Calculated properties

We ran LDA on Ruddlesden-Popper Sr4Ti3O10 with 1 Pb for Sr in 2 formula units (stress-free, space group P1) (remark: not checked against measurements) and found that its calculated band gap is 1.30 eV.

When an adatom of F on free-standing monolayer MoS2 (2H) under 4% biaxial tension is calculated with r²SCAN+rVV10+SOC (remark: depends on the cell's size; such values missed their lab check), the (-/0) thermodynamic transition level above the valence band edge is 0.90 eV, the (-/0) thermodynamic transition level below the conduction band edge is -0.03 eV and the CTL (0/-1) w.r.t. vacuum is -5.00 eV.

When an O atom (neighbours Zn at 1.91 Å (which has 3 O), Zn at 1.98 Å (4 O), Zn at 2.05 Å (4 O), In at 2.27 Å (5 O); 1.65 Å from the defect) at an O vacancy (charge +2; the missing O was bonded to 4 Zn; nearest metals Zn at 1.9 Å, Zn at 2.2 Å, Zn at 2.5 Å, Zn at 2.5 Å and Zn at 3.3 Å) in indium zinc oxide (amorphous, 1 In per 5 Zn) is calculated with HSE06 on r²SCAN geometries (remark: such values missed their lab check; a learned potential made the glass; the sign means little, as η is near 1), the oxygen-17 quadrupolar coupling C_Q is -1.84 MHz and the electric field gradient asymmetry parameter is 0.97.

We ran r²SCAN on r²SCAN+rVV10 geometries on intact adsorbed CO2 on bare GaN(10-10) surface (θ = 1.01 nm⁻²) and found that its vacuum level with the adsorbate relative to that of the adsorbate-free surface is 0.61 eV.

We ran RPBE//rev-vdW-DF2 on Cl adsorbed as a single atom on NiSi(111) with Ni/Si termination and 2.6 PF3 units per nm² preadsorbed (supercell area of 1.16 nm²) (remark: the same calculation in rev-vdW-DF2 missed its lab check on clean surfaces) and found that its E_ads (negative if bound) is -3.38 eV and its ΔΔE_ads vs. clean surface (positive = weaker binding) is 0.07 eV.

When the reaction MoO2Cl2* → MoO2Cl* + Cl* on Si-terminated Mo3Si(110) precovered with 14.8 H per nm² (1.35 nm² cell) is calculated with harmonic transition-state theory on RPBE//rev-vdW-DF2 (remark: the layer rearranges into a higher form than its reference, and a lower one may exist; may be too fast, as any rise to the separated fragments isn't counted), the log10(reaction probability per collision from the gas) at 300 °C, site blocking by the layer ignored is -4.7.

We ran ωB97M-V//ωB97X-D3(BJ) on the gas-phase protolysis Ta(N(CH3)2)5 + HCOOH → Ta(N(CH3)2)4(HCOO) + HN(CH3)2 (remark: this method missed its lab check on transition metals' reaction enthalpies) and found that its enthalpy change from reactants to products at 298 K is -100.4 kJ mol⁻¹, its free enthalpy of reaction ΔrG at 100 °C and 1 bar is -104.0 kJ mol⁻¹, its free enthalpy of reaction ΔrG at 200 °C and 1 bar is -104.8 kJ mol⁻¹, its free enthalpy of reaction ΔrG at 300 °C and 1 bar is -105.6 kJ mol⁻¹ and its free enthalpy of reaction ΔrG at 400 °C and 1 bar is -106.4 kJ mol⁻¹.

We ran ωB97M-V//ωB97X-D3(BJ) on the gas-phase dissociation WCl5(NHtBu)⁺ → WCl5 + NHtBu⁺ (rearranged) (remark: not checked against measurements; the ion is at best metastable) and found that its dissociation energy at 0 K is -1.91 eV.

When Ca-Hf co-doped wurtzite GaN with 8.33% Ca and 8.33% Hf on the cation sites ((0001) film, εxx = εyy = +2%, single SQS cell (Ga40Ca4Hf4N48), lowest unconstrained switching pathway found, 48 f.u. switched) is calculated with HSE06 on r²SCAN+rVV10 geometries (remark: not checked against measurements), the energy barrier to polarisation reversal, ΔEb is 77.9 meV per formula unit.

When the aqueous oxidation of the Si-Ge bond of Si(OH)-Ge at a corner of a ten-atom cage cut from silicon and capped with H, as on a (111) face, with Si elsewhere (a cluster model of SiGe) by peracetic acid (microsolvated by 3 additional H2O, c(etchant) = 1 mol/L, oxidation in multiple steps) is calculated with r²SCAN-D4/SMD//B3LYP-D4 (remark: this method missed its lab check; ωB97M-V's barriers for Ge and SiGe are far above those from measured etch rates), the activation free energy at 25 °C (largest rise from the reactants or any earlier minimum) is 64.1 kJ mol⁻¹ and the common logarithm of the transition-state theory (TST) rate per bond per second in 1 molar etchant at 25 °C is 1.6.

When an O atom (bonded to 2 Ga and 1 Zn; 3.76 Å from the defect) at interstitial H (charge +1; as a hydroxyl; nearest metals Ga at 2.4 Å, Ga at 2.5 Å, Zn at 2.8 Å, Zn at 2.8 Å and Ga at 3.0 Å) in gallium zinc oxide (amorphous, 1 Ga per 1 Zn) is calculated with LAK on r²SCAN geometries (remark: such values missed their lab check; a learned potential made the glass), the oxygen-17 quadrupolar coupling C_Q is 5.70 MHz.

We ran r²SCAN on a Zn-on-W substitution (Zn_{W}) in W2C (ditungsten carbide) (P-31m, #162) and found that its q_Bader(Zn) is 0.60 e, its local magnetic moment on Zn is 0 Bohr magnetons, its Ω_rel is -0.1 Å3, its minimum Zn-C distance is 2.16 angstrom and its minimum Zn-W distance is 2.71 angstrom.

When inward migration of O at the TaSi2(10-12) surface with Si termination (O coverage 9.8 nm⁻² (10 per cell), least strongly bound atom, lowest-energy subsurface site at depth ≤ 2.15 Å → lowest-energy site at depth 2.15–4.3 Å, others stay on the surface) is calculated with RPBE on rescaled rev-vdW-DF2 geometries (remark: not checked against measurements; the saddle leads to a state with a displaced host atom), the effective barrier for the overall process, ZPE not included is 3.76 eV.

We ran HSE06 on r²SCAN+rVV10 geometries on polar Pca2₁ Hf0.25Zr0.75O2 containing La on 12.5% of cation sites together with compensating O-site vacancies on 3.12% of O sites (fully relaxed, one Zr21Hf7La4O62 SQS, lowest unconstrained polarization switching pathway found for 32 f.u.) (remark: not checked against measurements; the polar phase is strongly distorted) and found that its energy barrier to polarisation reversal, ΔEb is 64.1 meV per formula unit.

We ran r²SCAN on S migration by the interstitial mechanism in Ti (P63/mmc) (remark: not checked against measurements) and found that its Em in the (001) plane (w/o ZPE) is 1.18 eV and its Em in the (001) plane (incl. ZPE) is 1.15 eV.

When an La atom occupying an Ti site in amorphous Ru50Ti50 (average over sites) is calculated with r²SCAN (remark: not checked against measurements; a learned potential made the glass; only 1 site gave a value), the ΔE_sub, reference: bulk La, bulk Ti is 2.29 eV.